First-principles data

formula & space group & system & theory & remark & result \\
\hline
ScNiAl2 & - & (001) film, about 13 Å thick & hybrid DFT (HSE06) & doubtful: the average over energy may be far from the value at the Fermi level itself, and can even change the other way & density of states within about 0.2 eV of the Fermi level 0.317 states/eV per atom \\
Co2Al & No. 65 & - & r2SCAN-L & - & density of states within about 0.2 eV of the Fermi level 0.649 states/eV per atom; spin polarisation near the Fermi level -24.08 %; largest spin moment on one atom 1.907 μB \\
Y6CoCu5 & Immm & (001) surface, 21.6 Å film & DFT (r2SCAN) & - & density of states within about 0.2 eV of the Fermi level 0.737 states/eV per atom \\
Ti2As (001) surface & No. 62 & 8.1 Å thick film & r2SCAN+SOC & - & density of states within about 0.2 eV of the Fermi level 0.888 states/eV per atom \\
Ir4Co (110) surface & No. 87 & 8.4 Å thick film & HSE12s & - & density of states within about 0.2 eV of the Fermi level 0.595 states/eV per atom; spin polarisation near the Fermi level -5.86 %; largest spin moment on one atom 2.526 μB \\
Ti2Ru3Ni2Al3 (110) surface & No. 99 & 6.4 Å thick film & r2SCAN+rVV10 & - & density of states within about 0.2 eV of the Fermi level 0.610 states/eV per atom \\
Pt2GaSi (001) surface & No. 11 & 18.7 Å thick film & WC & - & density of states within about 0.2 eV of the Fermi level 0.309 states/eV per atom \\
ordered W0.5Mo0.5 (010) surface & No. 67 & 6.7 Å thick film & DFT-PBEsol & - & density of states within about 0.2 eV of the Fermi level 0.947 states/eV per atom \\